crystal; symmetry; functional; remark; result
Y2VMoO6; P2_1/c; r2SCAN+U; -; E_f -3.12 eV atom⁻¹
Zn2SnO3(CO3); P-1; r2SCAN+rVV10; -; "volumetric mass density 5.53 g/cc; formation energy ΔE_cp relative to the most competing phases 91 meV per atom; crystal binding energy relative to isolated atoms 4.80 eV atom⁻¹"
MgGe(OH)6; R-3; HSE06+D3; -; average volume per atom 7.3 A^3/atom
Hf3WN6; R3; r2SCAN meta-GGA; -; "volumetric mass density 10.94 g/cc; formation energy ΔE_cp relative to the most competing phases 76 meV per atom; crystal binding energy relative to isolated atoms 6.98 eV atom⁻¹"
LaTi4Pd2; P-3m1; r2SCAN meta-GGA; -; "volumetric mass density 6.55 g/cc; formation energy ΔE_cp relative to the most competing phases 206 meV per atom; crystal binding energy relative to isolated atoms 4.64 eV atom⁻¹; N(E_F) 0.93 per eV per atom"
CaMnBeP2(105); P4/nmm; r2SCAN meta-GGA; perhaps lowered by a distortion; surface energy γ 0.59 J m-2
GeC (germanium carbide); R-3m; r2SCAN+rVV10; -; "volumetric mass density 5.74 g/cc; formation energy ΔE_cp relative to the most competing phases 479 meV per atom; crystal binding energy relative to isolated atoms 5.41 eV atom⁻¹"
Na3Mg3Hf6Ta2N14; R3; DFT (PBEsol); -; E_f -1.36 eV atom⁻¹